* ordered Hf0.5Zr0.5O2 (space group Pc, monoclinic), defect pair of substitutional nitrogen on the oxygen site and substitutional strontium on the hafnium site, polar orthorhombic phase, Hf and Zr in alternate (001) planes, charge 0, spin 1/2, on the O site with 2 Hf and 1 Zr at a mean 2.11 Å, about C1 symmetry, nucleus: N with 1 O at 1.38 Å, 1 Hf at 2.17 Å, 1 Zr at 2.19 Å and 1 Sr at 2.70 Å, part of the defect and with the most spin: HSE06 smallest-magnitude principal value of the ¹⁴N hyperfine tensor -9.83 MHz, ¹⁴N principal hyperfine coupling constant (middle by magnitude) -12.3 MHz, A(¹⁴N) principal value (largest in magnitude) 107 MHz, core spin-polarisation contribution to the ¹⁴N Fermi contact term -39.3 MHz
* baddeleyite-type hafnia, defect pair of substitutional nitrogen on the oxygen site and substitutional tin on the hafnium site, charge +2, spin 1/2, on the O site with 3 Hf at a mean 2.08 Å, about C1 symmetry, nucleus: N with 1 O at 1.39 Å and 2 Hf at 2.14 to 2.24 Å, part of the defect and with the most spin: HSE06 smallest-magnitude principal value of the ¹⁴N hyperfine tensor -5.85 MHz, ¹⁴N principal hyperfine coupling constant (middle by magnitude) -8.20 MHz, A(¹⁴N) principal value (largest in magnitude) 114 MHz, core spin-polarisation contribution to the ¹⁴N Fermi contact term -40.3 MHz
* wurtzite GaN (space group P63mc), B on Ga's site next to Mn on Ga's site, charge -1, spin 5/2, about C1 symmetry, nucleus: N with 3 Ga at 1.91 Å and 1 Mn at 2.08 Å, 2.08 Å from the atom with the most spin: HSE06 smallest-magnitude principal value of the ¹⁴N hyperfine tensor 1.16 MHz, ¹⁴N principal hyperfine coupling constant (middle by magnitude) 1.22 MHz, A(¹⁴N) principal value (largest in magnitude) 2.23 MHz, core spin-polarisation contribution to the ¹⁴N Fermi contact term -0.29 MHz
* wurtzite aluminum nitride (space group P6_3mc, hexagonal), defect pair of substitutional scandium on the aluminum site and a nitrogen interstitial, charge +1, spin 1, about Cs symmetry, nucleus: N with 1 N at 1.26 Å, 2 Al at 1.91 Å and 1 Sc at 2.44 Å, part of the defect, 1.26 Å from the atom with the most spin: HSE06 smallest-magnitude principal value of the ¹⁴N hyperfine tensor -11.0 MHz, ¹⁴N principal hyperfine coupling constant (middle by magnitude) 11.2 MHz, A(¹⁴N) principal value (largest in magnitude) 25.6 MHz, core spin-polarisation contribution to the ¹⁴N Fermi contact term -18.8 MHz